Computed values

SiH$_4$* → SiH$_3$* + H* on Co-precovered Co/Si-terminated CoSi(100) (20.5 Co/nm²) (surface cell area 1.17 nm²) was studied in optB88-vdW//rev-vdW-DF2 (remark: the same calculation in rev-vdW-DF2 missed its lab check on clean surfaces' barriers; it may split as it lands; the barrier may be too low, as DFT didn't follow the whole path), where its reaction barrier measured from the adsorbed reactant equals 0.01 eV.